Simulation summary

At the PET-OMat-S (machine-learned potential) level, half-Heusler MgPtSb shows a formation energy of -0.70 eV/atom.

At the PBEsol level, L12 ZrRh3 [Pm-3m] (+3.6% biaxial strain in the (111) plane) shows a density of states within about 0.2 eV of the Fermi level of 0.975 states/eV per atom, a mean Fermi velocity of 4.024 10⁵ m/s, an energy relative to the unstrained cell of 53.74 meV/atom and a mean in-plane stress, positive in tension of 14.64 GPa.

At the r2SCAN level, orthorhombic ZrSc2Pt3Pd3In3 [Imm2] (-2% biaxial strain parallel to (100)) (remark: without LO-TO splitting) shows a highest zone-center phonon frequency of 238 cm-1.

According to PET-MAD-S 1.6 (machine-learned potential), HgGa4As4Se [R3m] has an elastic constant C44 of 30.00 GPa, a Poisson's ratio (Hill average) of 0.259, a longitudinal speed of sound in a polycrystal of 4.217 km/s, a transverse speed of sound in a polycrystal of 2.407 km/s and an elastic Debye temperature of 276.1 K.